Calculated properties

With ωB97M-V/SMD//B3LYP-D4, we obtain for the oxidation of the Ge–Si bond in GeH₂(SiH₃)-SiH₃ (a cluster model of SiGe) by aqueous H₂O₂ in the presence of F⁻ (nonconcerted oxidation, 3 additional explicit H₂O, 1 M preformed etchant complex) (remark: this method missed its lab check; ωB97M-V's barriers for Ge and SiGe are far above those from measured etch rates) a Gibbs energy of activation at 25 °C taken as the largest increase from the reactants or any preceding minimum of 95.2 kJ/mol and a per-bond log10 TST rate (rate in s⁻¹) for 1 M preassociated etchant at T = 25 °C of -3.9.
Calculations on the reaction O-H* + O-BCl2* → (O)2BCl* + HCl (later ligand exchange; following O-H* + BCl3 → O-BCl2* + HCl; the grafted B is bonded to one O of the surface) on SiO₂(101) surface (α-cristobalite) bearing 4.9 OH/nm² as single silanols (A = 1.63 nm² per surface cell) with r²SCAN+rVV10 yield a TS distance between the H and Cl atoms that become bonded of 1.93 Å, a TS distance between the B and O atoms that become bonded of 1.49 Å, a transition-state interatomic distance of the O–H bond broken in the reaction of 1.03 Å, a transition-state interatomic distance of the B–Cl bond broken in the reaction of 1.97 Å and a lower bound on the imaginary frequency of the transition state of 38 cm^-1.
Calculations on antipolar orthorhombic (Pbca) ZrO₂ doped with 3.12 cat.% Mg, charge-compensated by oxygen vacancies on 1.56% of the O sites (polar-phase (001) in-plane lattice, ε∥ = -1%, this phase in its lowest-energy epitaxial orientation, single quasirandom Zr₃₁MgO₆₃ supercell) with DFT-PBEsol (remark: not checked against measurements) yield a shortest pseudocubic lattice parameter of 4.998 Å, an intermediate edge length of the pseudocubic cell of 5.107 Å and a longest pseudocubic lattice constant of 5.195 Å.
Calculations on the removal of one surface atom as TiCl4(g) on hydroxylated anatase TiO₂(001) with 4.7 terminal OH/nm² after adsorption of 4.7 HCl/nm² (surface area of 1.28 nm² per cell) with RPBE//r²SCAN+rVV10 (remark: not checked against measurements; an upper bound) yield an energy cost of removal at the easiest site found, with any ligands abstracted from the surface of 1.39 eV.
Calculations on V_N-Hᵢ in β-Si₃N₄ (charge +1, spin 1/2, on the N site with 3 Si at a mean 1.73 Å, about Cs symmetry, nucleus: Si with 1 H at 1.54 Å and 3 N at 1.70 to 1.71 Å, 3.38 Å from the atom with the most spin) with DD-PBE0 on HSE06 geometries (remark: this charge is never the stable one; the isotropic part lacks core polarization) yield a ²⁹Si a_iso of -251 MHz and an anisotropic HF interaction constant b for ²⁹Si (defined by A∥ = a + 2b) of -23.5 MHz.
Calculations on Lu-substituted wurtzite Ga₀.₇₅Sc₀.₂₅N (12.5% cation-site substitution) (zero pressure, one Ga₃₀Sc₁₂Lu₆N₄₈ SQS) with r²SCAN+rVV10 yield an average QTAIM atomic charge of Ga of 1.63 e, an average QTAIM atomic charge of Lu of 1.95 e, an average QTAIM atomic charge of Sc of 1.89 e and an average QTAIM atomic charge of N of -1.74 e.
Calculations on an O atom (bonded to 1 Ga and 2 Zn; 3.91 Å from the defect) at interstitial H (charge -1; as a hydroxyl; nearest metals Ga at 2.5 Å, Zn at 2.5 Å, Ga at 2.9 Å, Zn at 2.9 Å and Zn at 3.2 Å) in low-density amorphous InGaZnO₄ (4.75 g/cm³) with DFT (r2SCAN) (remark: such values missed their lab check; a learned potential made the glass; metals trap two of the electrons, and in HSE06 such forms are almost never as stable as charge +1; includes a lasting rearrangement of the glass) yield a ¹⁷O C_Q of -5.38 MHz and an electric-field-gradient (EFG) asymmetry η of 0.81.
Calculations on the reaction O-H* + HfCpCl3 → O-HfCl3* + CpH (HfCpCl3 = trichloro(cyclopentadienyl)hafnium) on O-terminated TiN(111) with 1 ML O on the sites of the next N layer and H on 1/3 of the O atoms (lateral cell area 0.93 nm², under 10 Pa of gas) with transition-state theory on optB88-vdW//r²SCAN+rVV10 (remark: r2SCAN+rVV10 missed its lab check on sticking probabilities; with estimated vibrations) yield a log10 of the rate constant from the adsorbed state in s⁻¹ at 250 °C of 4.6.
Calculations on a Ru_Hf center in monoclinic HfO₂ (charge -1, spin 1/2, about C1 symmetry, nucleus: O with 1 Ru at 1.99 Å and 2 Hf at 2.01 to 2.11 Å, 1.99 Å from the atom with the most spin) with r²SCAN on HSE06 geometries yield a ¹⁷O NQCC of -3.41 MHz and a Voronoi atomic spin population ρ of 0.035 electrons.
With RPBE//r²SCAN+rVV10, we obtain for the reaction CH3* + H* → CH4(g) (recombinative desorption) at the two atoms of the upper terrace's last dimer (Si-CH3 and Ge-H) on otherwise clean, 2×1-reconstructed (001) face of silicon with rebonded steps of type SB (A = 4.73 nm² per surface cell) (remark: not checked against measurements; a structure isn't fully relaxed; its electronic state is in doubt; other bonds change too; the steps were kept buckled, though a level form with spins is lower in some methods) an E_des of the gaseous product of -0.34 eV.
Calculations on the CH₂CO adsorbate on Ru(101̄5) with detailed balance with unit sticking on optB88-vdW//rev-vdW-DF2 (remark: the same calculation in rev-vdW-DF2 missed its lab check on binding energies) yield a log10 of the desorption rate constant in s⁻¹ at 200 °C of -5.5, a log10 of the desorption rate constant in s⁻¹ at 300 °C of -1.4 and a log10 of the desorption rate constant in s⁻¹ at 400 °C of 1.4.
With DFT (r2SCAN), we obtain for N segregated to the coincidence interface between Ru(0001) and TiN(001) (one impurity atom per 1.01 nm², near-coincidence match of 16:11 surface cells, in-plane rotation 4.3°, misfit accommodated by straining TiN 3.1% and -0.2%) (remark: this method missed its lab check; an idealized interface, with no sites tried inside the TiN) a solute-induced change in the work of separation per solute atom in the Rice-Wang model, solute on the Ru side after fracture (negative = embrittling) of -1.92 eV and a solute-induced change in work of separation, with the solute on the Ru side after fracture of -0.30 J m-2.
Calculations on an O vacancy (charge +1; the missing O was bonded to 1 In and 2 Ga; nearest metals Ga at 1.8 Å, Ga at 2.1 Å, In at 2.6 Å, Ga at 3.3 Å and Zn at 3.6 Å) in In-Ga-Zn oxide (amorphous, 3:2:1 metal atomic ratio) with hybrid DFT (HSE06) (remark: not checked against measurements; a learned potential made the glass; it may ionize in a larger cell) yield an excess energy over the mean of the next higher and next lower charge states (positive means never the ground state) of 1.00 eV.
Calculations on a Mn atom (bonded to 8 C) of gaseous tricarbonyl(methylcyclopentadienyl)manganese (Mn(MeCp)(CO)3) (isolated molecule) with PBEsol ΔSCF on r²SCAN+rVV10 geometries (remark: its lab check passed, but lacked some of these elements; its calibration, in a metal, may not carry over; less sure for a transition metal in a compound) yield an EB(Mn 2p3/2) (E_vac = 0, calibrated to one experimental line) of 646.18 eV.
With HSE06+rVV10 on r²SCAN+rVV10 geometries, we obtain for one Pt atom on free-standing graphene with a single C vacancy (remark: the same calculation in r2SCAN+rVV10 missed its lab check) a −ΔE_ads at the most stable site, relative to the free atom of 7.34 eV, an energy of the transition state for crossing the sheet, with the free atom as zero of -4.00 eV, an energy at the most stable site relative to an adatom on the pristine sheet of -5.74 eV and a saddle-point energy for permeation through the sheet, relative to an adatom on the pristine sheet of -2.41 eV.
With HSE06 ΔSCF on r²SCAN+rVV10 geometries, we obtain for a Cl atom (bonded to Si, and to Si of the surface) of intact adsorbed SiMe3Cl on clean Si(100)-p(2×2) with buckled dimers (adsorption density 0.85 nm⁻²) (remark: its lab check passed, but had no case like this; at best metastable, as a reacted form is lower) a binding energy Eb of the chlorine 2p3/2 level with respect to the vacuum level of the surface without adsorbates (calibrated to one measured line) of 205.47 eV.
With PBEsol ΔSCF on r²SCAN+rVV10 geometries, we obtain for a C atom (bonded to 3 H and C) of intact adsorbed (1,3-cyclohexadiene)(methylcyclopentadienyl)iridium on uncovered (111) face of iridium (adsorption density 0.98 nm⁻²) (remark: not checked against measurements; partly dissociated, with a bond stretched by over 18%) a core-level C 1s binding-energy shift (relative to C bonded to 3 H and C in gaseous Ir(MeCp)(chd), after adding the adsorbate-free surface's work function) of -0.39 eV.
Calculations on the reaction HfI4 → HfI3* + I* at a full inhibitor layer of butylphosphonic acid (bound by BuPO3H2 → PC4H10O3* + ½ H2; 5.4 per nm²), less one molecule per cell, on clean (110) facet of W (A = 1.48 nm² per cell) with r²SCAN+rVV10 (remark: not checked against measurements; the inhibitors move aside, over an unknown barrier; the reference layer relaxed to a lower form) yield a reaction energy from the separated reactants to the adsorbed products of 0.41 eV.
Calculations on the MoF₅ adsorbate on Mo(321) with RPBE//rev-vdW-DF2 (remark: the same calculation in rev-vdW-DF2 missed its lab check; some starts fell apart, so it may be short-lived) yield an adsorption energy (negative values indicate binding) of -3.26 eV and a formation energy, ΔE_form, using solid Mo, HF gas and H₂ gas as references of -3.92 eV.
Calculations on atomic O on the Si-terminated C54-TiSi2(111) surface (axes a < b < c, the most weakly bound atom of an adsorbed layer of 4.4 O atoms/nm² (3 per cell), with the others left on the surface, most stable site) with rev-vdW-DF2 (remark: the clean surface is partly reconstructed) yield a Δz of O from the topmost clean-surface atoms (positive outward) of -0.39 Å, an O–Si NN distance of 1.70 Å, an O–Ti NN distance of 1.99 Å, a minimum separation between this O and the remaining O adatoms of 2.50 Å and a partial charge on O from Bader analysis of -1.43 e.
Calculations on a free pair of neutral chlorine and yttrium atoms (lowest state found, positive when the dipole vector (− to +) points toward Y) with scalar-relativistic r²SCAN yield a dipole moment function μ(R) at R = 1.8 Å of 0.73 D, a dipole moment function μ(R) at R = 2 Å of 1.02 D and a dipole moment function μ(R) at R = 2.2 Å of 1.63 D.
With DFT-PBEsol, we obtain for cleavage through a sheet of Ti on Co sites in the (0001) plane of Co (space group P63/mmc) (4.78 Ti per nm² or 1 per 4 primitive cells of the plane, neutral cell, cut between atomic planes 1.98 Å apart, with Ti on the relaxed surface after cleaving) a q_Bader(Ti) of 1.14 e, a minimum Ti-Co distance of 2.474 Å, a Ti height above the topmost host atom of 0.29 Å and a magnetic moment on the Ti atom of 0.63 μB.
Calculations on Ca and Ti co-doped wurtzite AlN (16.7% and 16.7% of cation sites, respectively) (fully relaxed, one Al₃₂Ca₈Ti₈N₄₈ SQS, lowest unconstrained polarization switching pathway found for 48 f.u.) with DFT (LDA) (remark: not checked against measurements) yield an energy barrier for polarization reversal of 57.6 meV per formula unit.
With r²SCAN on r²SCAN+rVV10 geometries, we obtain for a C atom (in C6H14NSi; bonded to 3 H and C; one of 4 alike) of reacted SiH3(NiPr2) (split into C6H14NSi (on Rh) and 3 × H (on Rh)) on bare Rh(111) (coverage 1.01 per nm²) (remark: other products may be lower; the hole is probably overscreened in this small cell; a charge-transfer final state, so the main line may lie higher) a Bader charge of C with the core hole (hole charge included) of -1.11 e and a gain in QTAIM electron population of the adsorbate due to the core hole (exaggerates the charge transfer) of 0.46.
With r²SCAN+rVV10, we obtain for a free-standing (1̄01) slab of monoclinic (P21/c) ZrO₂ with 16 cation layers (clean surface) (remark: not checked against measurements) a surface energy σ (mean of both faces) of 1.65 J m-2, an E_rel (reference: bulk monoclinic P21/c) of 228.0 meV per cation and an absolute vacuum-level difference between the two surfaces of 0.00 eV.
With r²SCAN with semicore states, we obtain for an In atom (bonded to 5 O at 2.05 to 2.15 Å) in In-Ga-Zn oxide (amorphous, 2:1:1 metal atomic ratio) (defect-free quenched configuration #5) (remark: such values missed their lab check, which had only other elements; a learned potential made the glass) a ¹¹⁵In quadrupolar coupling constant C_Q of 187 MHz.
Calculations on a Moᵢ center in bixbyite Dy₂O₃ with DD-RSH-CAM yield a shortest Mo–O bond length, q = +6 of 1.88 Å, a shortest Mo–O bond length, q = +5 of 1.87 Å, a shortest Mo–O bond length, q = +4 of 1.99 Å, a shortest Mo–O bond length, q = +3 of 2.11 Å, a shortest Mo–O bond length, q = +2 of 2.17 Å and a shortest Mo–O bond length, q = +1 of 2.24 Å.
Calculations on the gas-phase dissociative ionization e⁻ + Si(iPr)Cl3 → Si(iPr)Cl2 + Cl⁺ + 2 e⁻ with r²SCAN-D4//ωB97X-D3(BJ) (remark: not checked against measurements) yield a thermochemical threshold Eth(0 K) of 17.71 eV.
Calculations on a Sb_As center in cubic BAs (neutral defects at 1e20 cm⁻³) with HSE06 (partly with r²SCAN force constants) + T-matrix and Boltzmann transport (remark: the same calculation in r2SCAN missed its lab check) yield a lattice contribution to the thermal conductivity at 200 K of 313 W m-1 K-1, a lattice contribution to the thermal conductivity at 400 K of 200 W m-1 K-1 and a lattice contribution to the thermal conductivity at 600 K of 155 W m-1 K-1.
With r²SCAN-D4//ωB97X-D3(BJ), we obtain for the gas-phase dissociative ionization e⁻ + Ir(Me-amd)(C2H4) → Ir(Me-amd)⁺ + C2H4 + 2 e⁻ (Me-amd: N,N'-dimethylacetamidinato) (remark: not checked against measurements) a thermochemical threshold Eth(0 K) of 8.66 eV.
With r²SCAN on r²SCAN+rVV10 geometries, we obtain for intact adsorbed BCl3 on hydroxylated α-Al₂O₃(0001) surface with 15.3 bridging OH groups per nm² (adsorption density 0.73 nm⁻²) (remark: a bond of the surface opens) an adsorption-induced vacuum level shift ΔE_vac (relative to the surface without adsorbate) of 1.22 eV.
Calculations on Al vacancy in Al3Nb (space group I4/mmm) (D022 structure) with r²SCAN + transition-state theory with r²SCAN vibrations (remark: this method missed its lab check on diffusion in compounds) yield a log10 of the basal-plane defect diffusion coefficient in cm²/s at 300 °C of -10.6.